When the orthorhombic NiRu4 (010) surface in Immm, #71 (7.4-Å-thick slab) is calculated with optB86b-vdW, the DOS within ~0.2 eV of E_F is 1.407 states/eV per atom. We ran r2SCAN on the monoclinic Ga2PdY2 (010) surface in C2/m, #12 (6.4-Å-thick slab) and found that its DOS within ~0.2 eV of E_F is 0.853 states/eV per atom. When the hexagonal SnCo3Nb2 (10-10) surface in P6_3/mmc, #194 (8.6-Å-thick slab) is calculated with HSE06, the DOS within ~0.2 eV of E_F is 0.589 states/eV per atom. We ran r2SCAN+rVV10 on the tetragonal MnNb8 (100) surface in I4/mmm, #139 (4.8-Å-thick slab) and found that its DOS within ~0.2 eV of E_F is 1.141 states/eV per atom.